DFT results

When a surface Al atom (bonded to 3 O, and to O of the adsorbate; 0.4 Å above the adsorbate-free surface's top heavy atom) beside reacted hexafluoroacetylacetone (enol) (split into C5HF6O2 (on Al) and H (on O)) on clean α-Al$_{2}$O$_{3}$(0001) (coverage = 0.73/nm2) is calculated with HSE06 ΔSCF on r2SCAN+rVV10 geometries (remark: its lab check passed, but had no case like this; other products may be lower), the E$_{B}$(Al 2p3/2) − E$_{B}$(substrate Al 2p3/2) is 0.81 eV.

We ran harmonic transition-state theory on optB88-vdW//rev-vdW-DF2 on the reaction CH3NC(CH3)NCH* → CH3NC(CH3)NC* + H* on Ru(10-15) (remark: the same calculation in rev-vdW-DF2 missed its lab check on barriers) and found that its log10 of the forward rate coefficient in s⁻¹ at 200 °C is 9.9, its log10 of the forward rate coefficient in s⁻¹ at 300 °C is 10.7, its log10 of the forward rate coefficient in s⁻¹ at 400 °C is 11.2 and its common logarithm of the rate constant of the back reaction in s⁻¹ per site, at 300 °C and unit coverages is 5.6.

We ran HSE06-D3(BJ)//r2SCAN+rVV10 with a CCSD(T) cluster correction on the etch step (*O)3Ge(OH) + HCl(g) → (*O)3GeCl + H2O(g) (HCl replacing OH; Ge in place of the reacting Si atom) on α-cristobalite SiO2(101) with 4.9 single silanols per nm² (1.63 nm² cell) (remark: r2SCAN+rVV10 missed its lab check on barriers) and found that its barrier height ΔE‡ above the adsorbed pre-reaction complex is 0.73 eV, its ΔE‡ measured from the separated reactants is 0.40 eV and its reverse activation barrier with respect to the adsorbed final state is 0.85 eV.

When the reaction Mo(CH2CHCH2)Cp(CO)2* + H* → Mo(CH2CHCH2)(CO)2* + CpH* on Mo(321) is calculated with harmonic transition-state theory on optB88-vdW//rev-vdW-DF2 (remark: the same calculation in rev-vdW-DF2 missed its lab check on barriers; the barrier may be far too high, as the path may not begin at the reactant's lowest pose; only an estimate, as no saddle converged), the log10 of the forward rate coefficient in s⁻¹ per surface site at 200 °C, for unit coverages of the reactants is -16.4, the log10 of the forward rate coefficient in s⁻¹ per surface site at 300 °C, for unit coverages of the reactants is -11.0, the log10 of the forward rate coefficient in s⁻¹ per surface site at 400 °C, for unit coverages of the reactants is -7.2 and the common logarithm of the rate constant of the back reaction in s⁻¹ per site, at 300 °C and unit coverages is -14.8.

We ran RPBE + defect scattering theory on the V$_{\mathrm{Al}}$ defect in Al$_{6}$Re (Cmcm, no. 63) (Al 8g site) (remark: not checked against measurements; only the initial slope, as a whole at.% may add far less; may not be converged with the cell's size) and found that its orientationally averaged specific residual resistivity (dilute limit) is 42.9 μΩ cm per at.%.

We ran LAK on r2SCAN geometries on a Zn atom (bonded to 4 O; 3.14 Å from the defect) at an O vacancy holding two H (charge 0; as two H on metals; the missing O was bonded to 1 In, 1 Ga and 1 Zn; nearest metals Zn at 1.9 Å, Ga at 1.9 Å, In at 2.3 Å, Zn at 3.4 Å and Zn at 3.5 Å) in amorphous indium gallium zinc oxide with an atomic ratio of In:Ga:Zn = 5:1:6 (remark: such values missed their lab check; a learned potential made the glass) and found that its ⁶⁷Zn quadrupolar coupling constant C_Q is -17.5 MHz.

We ran r2SCAN+rVV10 on a t-Hf$_{0.5}$Zr$_{0.5}$O$_{2}$ (110) slab in vacuum (P42/nmc, 6 cation layers) (Miller indices referred to a 3.6 × 3.6 × 5.2 Å cell, alternating Hf and Zr planes, 1 O replaced by NH per 26 Å² cell on each surface) (remark: not checked against measurements; it may have no barrier to the lower form; only metastable) and found that its effective coordination number (ECoN) of cation layer 1, counted from the surface (average of the two surfaces) is 5.0, its effective coordination number (ECoN) of cation layer 2, counted from the surface (average of the two surfaces) is 6.5 and its effective coordination number (ECoN) of cation layer 3, counted from the surface (average of the two surfaces) is 6.4.

When the nonpolar orthorhombic Pbcn polymorph of Hf$_{0.5}$Zr$_{0.5}$O$_{2}$ at cation fractions of 12.5% Ga and 12.5% Nb (no applied stress, one SQS realization with cell contents Hf$_{12}$Zr$_{12}$Ga$_{4}$Nb$_{4}$O$_{64}$) is calculated with HSE06 on r2SCAN+rVV10 geometries (remark: not checked against measurements), the relative energy (polar Pca2_1 phase = 0) is -31.1 meV per formula unit.

We ran r2SCAN on InAs (F-43m) with a substitutional germanium concentration of 1.1×10²¹ cm⁻³ (6.25% of the arsenic sublattice) (periodic supercell, dopant charge state q = 0, undoped r2SCAN+rVV10 cell parameters, site point group -43m) (remark: not checked against measurements) and found that its mean NN distance d$_{NN}$ of Ge is 2.591 Å, its distance of Ge from the ideal lattice position is 0.00 Å and its mean NN distance d$_{NN}$ of the replaced atom (undoped host) is 2.634 Å.

We ran transition-state theory on r2SCAN+rVV10 (no better than guessing on published processes) on the initial uptake of tricarbonyl(cycloheptatriene)molybdenum after the inhibitor acetylacetone (enol) (100 Pa; a layer with a one-molecule gap in each cell wherever it stays) on bare Mo(110) vs. amorphous Si$_{3}$N$_{4}$, NH$_{2}$ and NH densities 4.3 and 4.3 nm⁻² (partial pressure of the precursor: 10 Pa) (remark: this method missed its lab check on sticking probabilities; first steps on ideal surfaces, not a film's selectivity; one patch of a glass that a learned potential made; the limits are for a further step that takes 1 s or no time; the slab has a lower form; this approach missed its lab check on selectivity; uptake on Mo(110) is rough) and found that its minimum log10 ratio of the uptake rate on Mo(110) to that on Si$_{3}$N$_{4}$ at 150 °C is 8.0, its minimum log10 ratio of the uptake rate on Mo(110) to that on Si$_{3}$N$_{4}$ at 250 °C is 3.5, its minimum log10 ratio of the uptake rate on Mo(110) to that on Si$_{3}$N$_{4}$ at 350 °C is 0.5, its upper limit of log10 of the uptake rate on Mo(110) over that on Si$_{3}$N$_{4}$ at 150 °C is 13.5, its upper limit of log10 of the uptake rate on Mo(110) over that on Si$_{3}$N$_{4}$ at 250 °C is 12.0 and its upper limit of log10 of the uptake rate on Mo(110) over that on Si$_{3}$N$_{4}$ at 350 °C is 11.0.

When the wet-etch step in which aqueous OH⁻ breaks the Ge-Si bond of the SiGe cluster model GeH$_{3}$-SiH$_{3}$ (microsolvated by 3 additional H2O, c(etchant) = 1 mol/L, direct path without an adduct) is calculated with LC-ωPBE-D3(BJ)/SMD//B3LYP-D4 (remark: this method missed its lab check; ωB97M-V's barriers for Ge and SiGe are far above those from measured etch rates), the overall free-energy barrier ΔG‡ (25 °C, largest climb from the reactants or any earlier minimum) is 128.0 kJ/mol and the per-bond log10 TST rate (rate in s⁻¹) for 1 M etchant at T = 25 °C is -9.6.

When the gas-phase reaction PH2(tBu) → PH3 + Me2C=CH2 is calculated with ωB97M-V//PBE0-D3(BJ) (remark: not checked against measurements), the 298 K reaction enthalpy is 83.7 kJ/mol, the Δ$_{r}$G (298 K, 1 bar) is 36 kJ/mol, the Δ$_{r}$G (500 K, 1 bar) is 5 kJ/mol and the Δ$_{r}$G (700 K, 1 bar) is -26 kJ/mol.